We ran PBEsol on ordered LaAl₀.₇₅Ga₀.₂₅O₃ in R-3 and found that its density is 6.756 g/cm³, its mean distance to the nearest neighbour is 2.016 Å, its lattice constant a is 5.399 Å, its lattice constant c is 26.24 Å, its mean distance from Ga to its 6 nearest neighbours is 1.963 Å and its mean distance from Al to its 6 nearest neighbours is 1.905 Å.